First-principles data

Compound	System	Theory	Remark	Surface energy (mean of both faces) [J/m2]	Energy relative to the bulk monoclinic (P21/c) phase [meV per cation]	Energy of the crystal that it was cut from relative to the bulk monoclinic (P21/c) phase [meV per cation]	Magnitude of the difference between its faces' vacuum levels [eV]
freestanding (001)-oriented antipolar Pbca Hf0.5Zr0.5O2 thin film with a thickness of 6 cation layers	Miller indices referred to a 10.0 × 5.2 × 5.1 Å cell, alternating Hf and Zr planes, clean surface	PBEsol on r2SCAN+rVV10 geometries	not checked against measurements	1.8	524.9	41.1	0.00